First-principles data

Q: What does r2SCAN meta-GGA give for CaY<sub>2</sub>Zn<sub>2</sub> [#63]?
A: The NN Y–Zn separation is 2.99 angstrom and the NN Ca–Zn separation is 3.18 angstrom.

Q: What does r2SCAN meta-GGA give for LaMn<sub>2</sub>C<sub>3</sub> [#63]?
A: The La-5d N(E<sub>F</sub>) per eV per La atom is 0.27, the La-4f N(E<sub>F</sub>) per eV per La atom is 0.049, the Mn-3d N(E<sub>F</sub>) per eV per Mn atom is 0.44 and the C-2p N(E<sub>F</sub>) per eV per C atom is 0.065.

Task: estimate the r2SCAN+rVV10 result for Cs3K3CaI8 [R-3m].
Answer: calculated E<sub>gap</sub> 4.46 eV

Q: What does r2SCAN+U give for Eu<sub>4</sub>NiRe<sub>2</sub>O<sub>12</sub> [#160]?
A: The DOS at the Fermi level (SOC included) is 1.07 per eV per atom.

Task: estimate the r2SCAN meta-GGA result for PdSe<sub>2</sub> (palladium diselenide) [#58].
Answer: imaginary dielectric function ε<sub>2</sub> (interband only) at 0.5 eV 36, imaginary dielectric function ε<sub>2</sub> (interband only) at 0.75 eV 28, imaginary dielectric function ε<sub>2</sub> (interband only) at 1 eV 17, imaginary dielectric function ε<sub>2</sub> (interband only) at 1.25 eV 13, imaginary dielectric function ε<sub>2</sub> (interband only) at 1.5 eV 13 and imaginary dielectric function ε<sub>2</sub> (interband only) at 2 eV 14

Task: estimate the r2SCAN meta-GGA result for Sr<sub>2</sub>Au<sub>3</sub>As [#69].
Answer: reflectance at a wavelength of 450 nm 43 %, reflectance at a wavelength of 550 nm 49 %, reflectance at a wavelength of 633 nm 52 % and reflectance at a wavelength of 650 nm 53 %

Q: What does r2SCAN meta-GGA give for Ba4Pd3Si [Pmm2]?
A: The single-crystal elastic constant C11 is 53.8 GPa, the single-crystal elastic constant C12 is 22.9 GPa, the single-crystal elastic constant C13 is 20.2 GPa, the single-crystal elastic constant C22 is 51.4 GPa, the single-crystal elastic constant C23 is 27.2 GPa and the single-crystal elastic constant C33 is 28.0 GPa.

Task: estimate the r2SCAN meta-GGA result for Ti<sub>3</sub>MnPd<sub>2</sub>Al<sub>3</sub> [#189].
Answer: absolute value of the nuclear quadrupole coupling constant of manganese 8.25 MHz, highest nuclear quadrupole resonance frequency of manganese 2.48 MHz, electric field gradient (EFG) V<sub>zz</sub> at palladium nuclei 1.84 ×10²¹ V/m², η of the EFG at Pd 0.00, absolute value of the nuclear quadrupole coupling constant of palladium 29.4 MHz and highest nuclear quadrupole resonance frequency of palladium 8.82 MHz